crystal  case  functional  remark  stable charge with the Fermi level at the VBM of amorphous Si3N4 [e]  stable charge with the Fermi level at the CBM of amorphous Si3N4 [e]
vacant O site near the interface of SiO2 on Si3N4  a-Si3N4 side, 0.4 Å from interface 2, site with 2 Si nearest neighbors  TASK  one site in one model; shallow levels aren't counted  2  0.00